- α-GaN, cadmium substitutional on gallium: r2SCAN meta-GGA nearest-neighbour distance dNN of Cd (neighbour: N), charge 0 2.16 Å, displacement of Cd from the lattice site in charge state 0 0.04 Å, nearest-neighbour distance dNN of Cd (neighbour: N), charge -1 2.18 Å, displacement of Cd from the lattice site in charge state -1 0.04 Å